When a surface Ti atom (bonded to 6 N; 2.2 Å below the surface's top heavy atom; one of 13 alike) of pristine TiN (100) facet is calculated with r2SCAN+rVV10, the shortest Ti–N bond length is 2.11 Å and the longest Ti-N bond distance is 2.16 Å.